crystal	symmetry	case	functional	remark	result
hexagonal GaN	-	tungsten substituting for gallium, ground-state configuration in each charge state	HSE	not checked against measurements	lowest diagonal component of the elastic dipole tensor in its principal axes, for charge state +3 and a Fermi level at the valence band edge (positive if it swells the crystal) 4.1 eV; elastic dipole tensor, middle principal component, q = +3, EF at VBM, positive if the defect expands the lattice 14.0 eV; most positive principal value of the elastic dipole tensor for charge state +3, Fermi level pinned at the VBM (positive for an expansive defect) 14.0 eV
hcp Co	-	substitutional hafnium atom	GGA-PBEsol	the same calculation in RPBE missed its lab check	minimum principal component of the elastic dipole tensor (positive = expansive) 12.1 eV; intermediate eigenvalue of the elastic dipole tensor (positive for lattice expansion) 12.1 eV; largest eigenvalue of the defect force-dipole tensor (positive when the defect expands the lattice) 13.8 eV
diamond cubic Si	Fd-3m	Al on Si's site next to interstitial Ni, in its lowest form at each charge	r²SCAN	-	lowest principal value of the force dipole tensor at defect charge q = 0 (positive when it dilates the crystal) 1.6 eV; second-largest principal component of the elastic dipole tensor for charge state 0 (positive if the defect expands the lattice) 7.3 eV; largest principal value of the elastic dipole tensor in charge state 0 (positive for lattice expansion) 10.6 eV
rutile SnO₂	P4₂/mnm	fluorine substituting for oxygen, ground-state configuration in each charge state	DD-r²SCAN	not checked against measurements	lowest diagonal component of the elastic dipole tensor in its principal axes, for charge state +1 and a Fermi level at the valence band edge (positive if it swells the crystal) -5.2 eV; elastic dipole tensor, middle principal component, q = +1, EF at VBM, positive if the defect expands the lattice 2.4 eV; most positive principal value of the elastic dipole tensor for charge state +1, Fermi level pinned at the VBM (positive for an expansive defect) 6.2 eV
β-Si₃N₄	-	carbon substituting for nitrogen neighboring boron substituting for silicon, ground-state configuration in each charge state	DD-r²SCAN	the supercell may bias an open shell's anisotropy; not checked against measurements	lowest diagonal component of the elastic dipole tensor in its principal axes, for charge state +1 and a Fermi level at the valence band edge (positive if it swells the crystal) -25.8 eV; elastic dipole tensor, middle principal component, q = +1, EF at VBM, positive if the defect expands the lattice 2.9 eV; most positive principal value of the elastic dipole tensor for charge state +1, Fermi level pinned at the VBM (positive for an expansive defect) 9.0 eV
WC-type TaN	-	iridium substituting for tantalum	r²SCAN	a doubtful electronic state; not checked against measurements	minimum principal component of the elastic dipole tensor (positive = expansive) 2.5 eV; intermediate eigenvalue of the elastic dipole tensor (positive for lattice expansion) 2.5 eV; largest eigenvalue of the defect force-dipole tensor (positive when the defect expands the lattice) 3.9 eV
bixbyite In2O3	Ia-3	interstitial Ag, in the lowest form on its migration path	r²SCAN	not checked against measurements	lowest diagonal component of the elastic dipole tensor in its principal axes, for charge state +1 and a Fermi level at the valence band edge (positive if it swells the crystal) 13.5 eV; elastic dipole tensor, middle principal component, q = +1, EF at VBM, positive if the defect expands the lattice 17.1 eV; most positive principal value of the elastic dipole tensor for charge state +1, Fermi level pinned at the VBM (positive for an expansive defect) 17.1 eV
baddeleyite-type HfO₂	-	oxygen-site vacancy neighboring carbon substituting for oxygen, ground-state configuration in each charge state	DD-r²SCAN	not checked against measurements	lowest principal value of the force dipole tensor at defect charge q = 0 (positive when it dilates the crystal) 3.7 eV; second-largest principal component of the elastic dipole tensor for charge state 0 (positive if the defect expands the lattice) 5.7 eV; largest principal value of the elastic dipole tensor in charge state 0 (positive for lattice expansion) 9.7 eV
CuAu-type InGaAs₂	-	gallium-site vacancy neighboring silicon substituting for indium, ordered alloy, ground-state structure in each charge state	HSE	not checked against measurements	lowest diagonal component of the elastic dipole tensor in its principal axes, for charge state -2 and a Fermi level at the valence band edge (positive if it swells the crystal) -13.5 eV; elastic dipole tensor, middle principal component, q = -2, EF at VBM, positive if the defect expands the lattice -12.3 eV; most positive principal value of the elastic dipole tensor for charge state -2, Fermi level pinned at the VBM (positive for an expansive defect) -9.3 eV
rhombohedral LaAlO₃	-	copper interstitial defect, in the lowest-lying minimum on its diffusion path	r²SCAN	rough, as the host's stress is far from linear; the supercell may bias an open shell's anisotropy; depends on the cell's size; not checked against measurements	lowest diagonal component of the elastic dipole tensor in its principal axes, for charge state +2 and a Fermi level at the valence band edge (positive if it swells the crystal) 12.0 eV; elastic dipole tensor, middle principal component, q = +2, EF at VBM, positive if the defect expands the lattice 14.4 eV; most positive principal value of the elastic dipole tensor for charge state +2, Fermi level pinned at the VBM (positive for an expansive defect) 32.7 eV
wurtzite ZnO	-	silicon substituting for zinc, ground-state configuration in each charge state	HSE	not checked against measurements	lowest diagonal component of the elastic dipole tensor in its principal axes, for charge state +2 and a Fermi level at the valence band edge (positive if it swells the crystal) -0.1 eV; elastic dipole tensor, middle principal component, q = +2, EF at VBM, positive if the defect expands the lattice 1.9 eV; most positive principal value of the elastic dipole tensor for charge state +2, Fermi level pinned at the VBM (positive for an expansive defect) 1.9 eV
4H-SiC	P6₃mc	fluorine substituting for carbon neighboring boron substituting for silicon, ground-state configuration in each charge state	HSE	not checked against measurements	lowest diagonal component of the elastic dipole tensor in its principal axes, for charge state +2 and a Fermi level at the valence band edge (positive if it swells the crystal) -11.2 eV; elastic dipole tensor, middle principal component, q = +2, EF at VBM, positive if the defect expands the lattice -5.8 eV; most positive principal value of the elastic dipole tensor for charge state +2, Fermi level pinned at the VBM (positive for an expansive defect) 6.6 eV